largely disordered Al3Hf on top of a-HfO2, with 7 interfacial O atoms per nm² | DFT-r2SCAN (remark: a learned potential made the glass; this method failed its lab check) | effective work function: 3.396 eV
crystalline MoZrN2 on top of a-Al2O3 | DFT-r2SCAN (remark: a learned potential made the glass; this method failed its lab check) | effective work function: 3.320 eV
Sb3Mo on top of a-ZrO2 | DFT-r2SCAN (remark: a learned potential made the glass; this method failed a lab check: effective work function on HfO₂) | effective work function: 4.641 eV
largely disordered Al3Ir on amorphous ZrO2 with 2 O/nm² between them | DFT-r2SCAN (remark: a learned potential made the glass; this method failed its lab check) | effective work function: 3.524 eV
IrOs on top of a-ZrO2 | DFT-r2SCAN (remark: a learned potential made the glass; this method failed a lab check: effective work function on HfO₂) | effective work function: 4.659 eV
Pt3Ir on amorphous ZrO2 | DFT-r2SCAN (remark: a learned potential made the glass; this method failed a lab check: effective work function on HfO₂) | effective work function: 5.047 eV
crystalline HfWC2 on top of a-ZrO2, with 7 interfacial O atoms per nm² | DFT-r2SCAN (remark: a learned potential made the glass; this method failed its lab check) | effective work function: 3.821 eV
crystalline Zr3HfN4 on top of a-ZrO2 | DFT-r2SCAN (remark: a learned potential made the glass; this method failed its lab check) | effective work function: 3.397 eV